Computed values

Q: What does DD-PBE0 on HSE06 geometries give for Ge on Al's site next to Ge on Al's site in α-Al2O3 in R-3c (charge +1, spin 1/2, about C3 symmetry, nucleus: Al with 6 O at 1.83 to 2.01 Å, 3.7 Å from the atom with the most spin, mean of 3 alike) (remark: this charge is never the stable one; the isotropic part lacks core polarization)?
A: The isotropic ²⁷Al hyperfine coupling a is 5.26 MHz and the axial ²⁷Al hyperfine coupling b (A∥ = a + 2b) is 0.62 MHz.

Task: estimate the r²SCAN on HSE06 geometries result for a scandium substitutional on aluminum neighboring a sulfur substitutional on nitrogen in wurtzite AlN in P63mc, No. 186 (charge 0, spin 1/2, about Cs symmetry, nucleus: Al with 3 N at 1.85 to 1.87 Å and 1 S at 2.19 Å, 3.71 Å from the atom with the most spin, mean of 2 alike) (remark: rough, as it's sensitive to the k-mesh; the isotropic part lacks core polarization).
Answer: isotropic ²⁷Al hyperfine coupling a 9.82 MHz and axial ²⁷Al hyperfine coupling b (A∥ = a + 2b) 1.25 MHz

Task: estimate the r²SCAN on HSE06 geometries result for Al on Si's site next to Sn on Si's site in α-quartz SiO2 in P3221 (charge +1, spin 1, about C1 symmetry, nucleus: Al with 4 O at 1.67 to 1.81 Å, part of the defect, 1.81 Å from the atom with the most spin) (remark: HSE06, which gave the structure, may spread the hole too far; the isotropic part lacks core polarization).
Answer: isotropic ²⁷Al hyperfine coupling a -26.4 MHz and axial ²⁷Al hyperfine coupling b (A∥ = a + 2b) -0.49 MHz

Q: What does DD-PBE0 on HSE06 geometries give for Al on Zr's site next to N on O's site in HfZrO4 in Pc (polar orthorhombic phase, Hf and Zr in alternate (001) planes, charge +1, spin 1/2, on the O site with 1 Hf and 2 Zr at a mean 2.11 Å, about C1 symmetry, nucleus: Al with 4 O at 1.81 to 2.01 Å and 1 N at 1.93 Å, part of the defect, 1.93 Å from the atom with the most spin) (remark: the isotropic part lacks core polarization)?
A: The isotropic ²⁷Al hyperfine coupling a is -32.4 MHz and the axial ²⁷Al hyperfine coupling b (A∥ = a + 2b) is 0.72 MHz.

Q: What does DD-PBE0 on HSE06 geometries give for a hafnium substitutional on yttrium neighboring an aluminum substitutional on yttrium in cubic Y2O3 (charge 0, spin 1/2, on the Y site with 6 O at a mean 2.28 Å and the Y site with 6 O at a mean 2.28 Å, about C1 symmetry, nucleus: Al with 4 O at 1.81 to 1.88 Å, part of the defect, 3.37 Å from the atom with the most spin) (remark: the isotropic part lacks core polarization)?
A: The isotropic ²⁷Al hyperfine coupling a is 13.8 MHz and the axial ²⁷Al hyperfine coupling b (A∥ = a + 2b) is 0.40 MHz.

Q: What does PBEsol on HSE06 geometries give for an yttrium substitutional on titanium neighboring an aluminum substitutional on titanium in anatase (TiO2) (charge -1, spin 1/2, about Cs symmetry, nucleus: Al with 6 O at 1.85 to 2.03 Å, part of the defect, 2.03 Å from the atom with the most spin) (remark: this charge is never the stable one; the isotropic part lacks core polarization)?
A: The isotropic ²⁷Al hyperfine coupling a is -13.6 MHz and the axial ²⁷Al hyperfine coupling b (A∥ = a + 2b) is 0.73 MHz.